We ran r²SCAN with spin-orbit coupling on cubic perovskite rubidium lead trichloride [Pm-3m] and found that its Eg (r2SCAN+SOC) is 1.05 eV.
We ran r²SCAN with spin-orbit coupling on tetragonal HgAu2S2 [P41212] and found that its Eg (r2SCAN+SOC) is 1.09 eV.
When monoclinic Cs4Li2In2Pb7 [C2] is calculated with r²SCAN with spin-orbit coupling, the Eg (r2SCAN+SOC) is 0.67 eV.
We ran r²SCAN with spin-orbit coupling on tetragonal Ba2TeCl3 [I4/mmm] and found that its Eg (r2SCAN+SOC) is 1.63 eV.
We ran r²SCAN with spin-orbit coupling on orthorhombic K2Na2Zn2PbGe [Pmmn] and found that its Eg (r2SCAN+SOC) is 0.14 eV.
When hexagonal ZnMoN2 [P63mc] is calculated with r²SCAN with spin-orbit coupling, the Eg (r2SCAN+SOC) is 0.24 eV.
We ran r²SCAN with spin-orbit coupling on tetragonal LiTlZn2S4 [I-4] and found that its Eg (r2SCAN+SOC) is 1.54 eV.